Computed values

Compound	System	Theory	Remark	Bond dissociation energy at 0 K [eV]
the gas-phase dissociation Ta(OMe)3 → Ta(OMe)2 + OCH3	-	r2SCAN-D4//ωB97X-D3(BJ)	not checked against measurements; a ground state's spin is unsure	4.59
the gas-phase dissociation GaMe2(iBu) → GaMe(iBu) + CH3	-	ωB97M-V//ωB97X-D3(BJ)	not checked against measurements	3.24
gas-phase bond fission of LaF₂ yielding LaF + F	-	ωB97M-V//ωB97X-D3(BJ)	not checked against measurements; spin-contaminated	6.58
gas-phase bond fission of CH₂FCl yielding CH₂Cl + F	-	ωB97M-V//ωB97X-D3(BJ)	not checked against measurements	4.69
gas-phase dissociation Rh(allyl)(CO)2 → Rh(CO)2 + allyl	-	PBE0-D3(BJ)//ωB97X-D3(BJ)	not checked against measurements	3.17
gas-phase dissociation SnH3Et → SnH2Et + H	-	r2SCAN-D4//ωB97X-D3(BJ)	not checked against measurements	3.10
gas-phase dissociation InMe(acac) → In(acac) + CH3	acac: acetylacetonato	ωB97M-V//ωB97X-D3(BJ)	not checked against measurements	0.75
the gas-phase dissociation LaCl2(NMe2) → LaCl(NMe2) + Cl	-	PBE0-D3(BJ)//ωB97X-D3(BJ)	not checked against measurements	5.30
gas-phase dissociation Zn(SMe) → Zn + SMe	-	r2SCAN-D4//ωB97X-D3(BJ)	not checked against measurements	1.11
the gas-phase dissociation Ir(C5Me5)(CO)2 → Ir(CO)2 + C5Me5	-	PBE0-D3(BJ)//ωB97X-D3(BJ)	not checked against measurements	4.14
gas-phase dissociation PH2(OMe) → PH2 + OCH3	-	CCSD(T)//ωB97X-D3(BJ)	not checked against measurements	3.38
gas-phase bond fission of CoCl₂(NH₃) yielding CoCl(NH₃) + Cl	-	ωB97M-V//ωB97X-D3(BJ)	not checked against measurements	3.61
gas-phase bond fission of SiCl₃(SH) yielding SiCl₂(SH) + Cl	-	ωB97M-V//ωB97X-D3(BJ)	not checked against measurements	4.70
gas-phase dissociation RuCpCl(CO) → RuCp(CO) + Cl	-	B2GP-PLYP-D3(BJ)//ωB97X-D3(BJ)	not checked against measurements	4.16
gas-phase dissociation SnH3(OSiMe3) → SnH2(OSiMe3) + H	-	ωB97M-V//ωB97X-D3(BJ)	not checked against measurements	3.15
gas-phase dissociation In(tBu)3 → In(tBu)2 + tBu	-	B2GP-PLYP-D3(BJ)//ωB97X-D3(BJ)	not checked against measurements	2.09